compound	system	functional	remark	core-level Hf 4f7/2 binding-energy shift (relative to the substrate's own line) [eV]
bare monoclinic HfO2(001)	surface Hf atom (bonded to 4 O, and to O of the adsorbate; 0.9 Å below the adsorbate-free surface's top heavy atom) beside intact adsorbed iPrOH, coverage 0.95 per nm²	PBEsol ΔSCF on r2SCAN+rVV10 geometries	its lab check passed, but had no case like this; the surface is metastable, as it has a lower form; at best metastable, as a reacted form is lower; a bond of the surface opens; less sure for a transition metal in a compound	0.27